Calculations on CeLaBr5 [No. 11] with r²SCAN+U yield a m_h* (2° from a) of 2.4 m₀, a hole eff. mass (b direction) of 4.0 m₀ and a hole effective mass at 2° from the normal to the ab plane of 18 m₀.
With r²SCAN+rVV10, we obtain for SrGeSe2 [No. 31] a m_h* along c of 0.46 m₀, a hole effective mass along a of 0.55 m₀ and a hole eff. mass (b direction) of 5.7 m₀.
With DFT (r2SCAN), we obtain for GaNaRb2O3 [No. 12] a hole effective mass at 14° from the normal to the ab plane of 7.3 m₀, a hole eff. mass (b direction) of 11 m₀ and a m_h* (14° from a) of 24 m₀.
With DFT (r2SCAN), we obtain for KAg2Se2O6 [No. 2] a hole mass along an axis tilted 8° from [01−1] of 1.2 m₀, a hole mass along an axis tilted 13° from [011] of 3.4 m₀ and an effective hole mass along a direction tilted 5° from the normal to the b–c plane of 33 m₀.
With r²SCAN+rVV10, we obtain for CsGaThS4 [P21/m] a hole eff. mass (b direction) of 0.29 m₀, a hole effective mass along a of 3.2 m₀ and an effective mass of holes along c* of 32 m₀.
With r²SCAN+rVV10, we obtain for BaH2Cl4 [Fddd] a hole effective mass along a of 2.3 m₀, a m_h* along c of 4.0 m₀ and a hole eff. mass (b direction) of 5.0 m₀.
Calculations on Na2LiVS4 [Pmn21] with DFT (r2SCAN) yield a hole effective mass along a of 1.3 m₀, a hole eff. mass (b direction) of 2.1 m₀ and a m_h* along c of 2.8 m₀.
Calculations on iron tetraphosphide [No. 15] with DFT (r2SCAN) yield a hole effective mass at 6° from the normal to the ab plane of 0.21 m₀, a m_h* (6° from a) of 2.1 m₀ and a hole eff. mass (b direction) of 3.5 m₀.
With DFT (r2SCAN), we obtain for Ca2SiO3Cl2 [No. 87] an effective mass of holes in the a–b plane of 6.4 m₀ and a m_h* along c of 6.7 m₀.
Calculations on Sr3NbAs3O [Pnma] with r²SCAN+rVV10 yield a m_h* along c of 0.75 m₀, a hole effective mass along a of 0.81 m₀ and a hole eff. mass (b direction) of 3.4 m₀.
Calculations on ordered Ba1.5Ca0.5PaN3 [No. 12] with DFT (r2SCAN) yield a m_h* (3° from a) of 0.44 m₀, a hole eff. mass (b direction) of 4.4 m₀ and a hole effective mass at 3° from the normal to the ab plane of 6.6 m₀.
Calculations on PuIn2FeO8 [No. 65] with r²SCAN+U yield a hole effective mass along a of 0.74 m₀, a m_h* along c of 3.3 m₀ and a hole eff. mass (b direction) of 14 m₀.
Calculations on Pu(HF2)F3 [C2/c] with r²SCAN+rVV10 yield a hole eff. mass (b direction) of 14 m₀ and a hole effective mass along a of 34 m₀.
With DFT (r2SCAN), we obtain for BiGd3O7 [No. 2] a hole effective mass m_h* at 2° from [010] of 3.2 m₀, a m_h* normal to the bc plane of 5.6 m₀ and a hole effective mass at 4° from the normal to the ab plane of 14 m₀.
Calculations on zirconium phosphite [No. 164] with r²SCAN+rVV10 yield an effective mass of holes in the a–b plane of 1.5 m₀ and a m_h* along c of 9.2 m₀.
With DFT (r2SCAN), we obtain for Na3PuO6 [No. 14] a hole effective mass along a of 1.6 m₀, an effective mass of holes along c* of 7.2 m₀ and a hole eff. mass (b direction) of 7.9 m₀.